DFT results

Within DFT (LDA), the (11-20) surface of Mg2Cd3SeTe4 [R3m] (6.8 Å film) (remark: doubtful: it includes the strain energy of another functional's geometry) is found to have a surface energy of 0.44 J/m². Within DFT-r2SCAN, the (010) face of HfCoSi [#62] (3.8 Å thick film) is found to have a surface energy of 2.60 J/m². The (010) face of ScPtGa [#62] (6.5 Å thick film) was studied in DFT-PBEsol, where its surface energy equals 1.75 J/m². Within DFT (LDA), the (101̄0) face of In₂AlAs₃ [#164] (6.8 Å thick film) (remark: doubtful: it includes the strain energy of another functional's geometry) is found to have a surface energy of 0.68 J/m². The (10-10) surface of YZrP2 [R-3m] (6.6 Å film) was studied in PET-OMat-S (machine-learned potential), where its surface energy equals 1.72 J/m². The (110) face of TaPt [#129] (11.8 Å thick film) was studied in DFT-HSE06 (remark: doubtful: it includes the strain energy of another functional's geometry), where its surface energy equals 2.24 J/m². Within DFT-PBEsol, the (110) face of Hf₂Nb₂CN₃ [#10] (13.3 Å thick film) is found to have a surface energy of 2.33 J/m². Within EAM (force field), the (112̄0) face of CoAl [#156] (8.0 Å thick film) is found to have a surface energy of 2.43 J/m². Within MACE-MPA-0 (machine-learned potential), the (110) surface of DyHg [Pm-3m] (7.8 Å film) is found to have a surface energy of 0.79 J/m². Within WC, the (001) face of PdNi₄S₈ [#216] (4.7 Å thick film) (remark: doubtful: it includes the strain energy of another functional's geometry) is found to have a surface energy of 0.43 J/m². The (100) face of Cu₂GeS₂Te [#44] (7.8 Å thick film) was studied in DFT-HSE06 (remark: doubtful: it includes the strain energy of another functional's geometry), where its surface energy equals 0.31 J/m². The (101) face of V₅Cr₄Zn [#123] (5.7 Å thick film) was studied in DFT (LDA) (remark: doubtful: it includes the strain energy of another functional's geometry), where its surface energy equals 3.36 J/m². Within HISS, the (010) face of BaAg₂GeS₄ [#23] (10.3 Å thick film) (remark: doubtful: it includes the strain energy of another functional's geometry) is found to have a surface energy of 0.31 J/m². Within rigid-ion Morse (force field), the (100) face of K2NiF4-type Sr₂TiO₄ (9.7 Å thick film) is found to have a surface energy of 1.08 J/m². Within HISS+SOC, the (10-10) surface of HgBi2 [P-3m1] (7.8 Å film) (remark: doubtful: it includes the strain energy of another functional's geometry) is found to have a surface energy of 0.26 J/m². Within PET-OMat-S (machine-learned potential), the (100) face of CsGaH₄ [#62] (9.9 Å thick film) (remark: doubtful: the cells may differ in a second way, such as a distortion that only some of them made, so their differences needn't come from the stated change) is found to have a surface energy of 0.10 J/m².